gaseous Te(NEt2)(OH)⁻, doublet, anion of: (diethylamido)(hydroxo)tellurium
functional: ωB97X-D3(BJ)
Hirshfeld charge q(Te): -0.10 e
Hirshfeld charge on the NEt2 ligand: -0.49 e
hydroxo ligand Hirshfeld charge q(OH): -0.41 e
Hirshfeld spin on Te: 0.61
Hirshfeld spin population on the NEt2 ligand: 0.23
Hirshfeld spin population on the hydroxo ligand: 0.15